DFT results

Calculations on BaBiS2F (P4/nmm, tetragonal) with DFT-HSE06 yield a computed band gap of 1.32 eV.
Calculations on CaPd6Au5 (Immm, orthorhombic) with DFT-r2SCAN yield a formation energy of -0.28 eV per atom.
Calculations on TaV5 (P63/mmc, hexagonal) with DFT-r2SCAN yield a states at the Fermi level per eV per atom of its element (Ta 5d) of 0.61 and a states at the Fermi level per eV per atom of its element (V 3d) of 0.97.
Calculations on YZr2NiCu2Al3 (Amm2, orthorhombic) with DFT-r2SCAN yield an interband ε2 (0.5 eV) of 62, an interband ε2 (0.75 eV) of 44, an interband ε2 (1 eV) of 32, an interband ε2 (1.25 eV) of 27, an interband ε2 (1.5 eV) of 25 and an interband ε2 (2 eV) of 20.
Calculations on VCr2C (Cmcm) with DFT-r2SCAN yield a field gradient Vzz (V) of 1.81 ×10²¹ V/m², a field gradient's asymmetry (V) of 0.31, a quadrupole coupling size (V) of 2.28 MHz, a highest NQR line (V) of 0.484 MHz, a field gradient Vzz (Cr) of 1.68 ×10²¹ V/m² and a field gradient's asymmetry (Cr) of 0.78.
With DFT-r2SCAN, we obtain for MgBe2P2 (P-3m1, trigonal) a hole mass (in the ab plane) of 0.51 m_e and a hole mass (along c) of 1.4 m_e.
Calculations on Y2Rh4Ga3 (Cmce, orthorhombic) with DFT-r2SCAN yield a unscreened plasma energy of free electrons of 2.60 eV, a least unscreened plasma energy over polarisations of 1.91 eV, a lowest plasmon of 14.27 eV, a plasmonic quality −ε1/ε2 at 633 nm of 0.09, a sunlight absorbed by an opaque piece of 41 % and a daylight through a 10 nm film of 22 %.
With r²SCAN+rVV10, we obtain for PtRhTe4 (P2/m) a states at the Fermi level of 0.26 per eV per atom.
Calculations on SnMoF6 (P-1, triclinic) with r²SCAN+U yield a largest spin moment within a sphere of 1.10 μB.
Calculations on C3H2F3N3S (P21/c, monoclinic) with r²SCAN+rVV10 yield a hole mass (along b) of 4.5 m_e and a hole mass (along c) of 8.6 m_e.
With r²SCAN+rVV10, we obtain for CsCl-type YSb (Pm-3m) a unscreened plasma energy of free electrons of 3.79 eV, a lowest plasmon of 15.35 eV, a sunlight absorbed by an opaque piece of 50 %, a daylight through a 10 nm film of 36 % and a mean interband ε2 from 800 to 2500 nm of 20.
Calculations on CsIO4 (Pnma, orthorhombic) with DFT-HSE06 yield a computed least direct gap of 4.65 eV, a computed band gap with spin-orbit coupling of 4.66 eV and a computed least direct gap with spin-orbit coupling of 4.66 eV.